DFT results

crystal  space group  case  functional  remark  result
hydroxylated monoclinic HfO$_2$ ($\bar{1}$11) facet with 2.3 terminal OH and 2.3 μ-OH groups per nm²  -  F atom (in ClF, which has no bond to the surface; bonded to Cl; accepting an H bond from O) of reacted ClF3 (split into ClF2 (on Hf) and F (on Hf)), surface concentration Γ = 0.76 nm⁻²  r2SCAN ΔSCF on r2SCAN+rVV10 geometries  its lab check passed, but had no case like this; other products may be lower; less sure, as electrons probably drifted into a level that the hole pulls down  core-level F 1s binding energy (from the vacuum level of the adsorbate-free surface, calibrated to one measured line) 690.32 eV
transition state of the gas-phase protolysis Mo(CH2CHCH2)Cp(CO)2 + HI → Mo(CH2CHCH2)I(CO)2 + CpH  -  singlet reaction channel  ωB97X-D3(BJ)  -  magnitude of the imaginary frequency 224 cm-1; Mo-H distance (additional bond between the two reactants) 2.12 Å; Mo-H Mayer bond order (additional bond between the two reactants) 0.17; total Hirshfeld charge on the first reactant's atoms 0.49 e
hcp-Ru STGB (11$\bar{2}$3)[1$\bar{1}$00] with H solute  -  one impurity atom per 0.83 nm²  r2SCAN  only its sign was checked against measurements; the host has moments that may be an artifact  Rice-Wang change in the work of separation per solute atom (negative if embrittling) (solute at its most stable site on either fracture surface) -0.79 eV; change in the work of separation per area (solute at its most stable site on either fracture surface) -0.15 J/m²
bixbyite indium(III) oxide  No. 206  Ru atom occupying an In lattice site, lowest-energy configuration for each charge state  r2SCAN  the supercell may bias an open shell's anisotropy; not checked against measurements  slope of the formation energy with tensile biaxial strain in the (001) plane (charge 0) 54 meV/%; slope of the formation energy with tensile strain under uniaxial stress along [110] (charge 0, minimum over orientations) 12 meV/%; slope of the formation energy with tensile strain under uniaxial stress along [110] (charge 0, maximum over orientations) 25 meV/%